Calculated properties

GGA-PBEsol predicts that the tetragonal (P42/nmc) phase of Hf₀.₅Zr₀.₅O₂ doped with Ga on 12.5% of cation sites, with 3.12% of the O sites vacant for charge compensation (ε_xx = ε_yy = 0% referred to the polar phase's (001) plane, this phase's own lowest-energy orientation, one SQS realization, Hf₁₄Zr₁₄Ga₄O₆₂) (remark: not checked against measurements; the tetragonal cell is distorted, and is tetragonal only on average) has a smallest pseudocubic lattice constant of 5.013 Å, an intermediate pseudocubic lattice parameter of 5.049 Å and a maximum pseudocubic lattice parameter of 5.244 Å.